Simulation summary

compound	system	theory	remark	adsorbate net charge from Bader analysis [e]	change in work function on adsorption (ΔΦ) [eV]
Cl2 adsorbed on Ru(0001)-(2×2)-O with 0.25 ML O in hcp hollows	not dissociated, surface concentration 0.99E14 cm-2	r2SCAN+rVV10	a lower site may have been missed; at best metastable, as a reacted form is lower in r2SCAN+rVV10	-0.04	0.28